First-principles data

With HSE, we obtain for an interstitial F atom adjacent to Ge substituting for Zr in m-zirconia (charge 0, spin 1/2, about C1 symmetry, nucleus: Zr with 7 O at 2.08 to 2.36 Å and 1 F at 2.15 Å, 2.21 Å from the atom with the most spin) (remark: a lower, rearranged state exists; the isotropic part is numerically unsure by about 3 MHz; the isotropic part lacks core polarization) a principal ⁹¹Zr hyperfine value (smallest in size) of 12.7 MHz, a principal ⁹¹Zr hyperfine value (middle in size) of 13.1 MHz and a principal ⁹¹Zr hyperfine value (largest in size) of 15.2 MHz.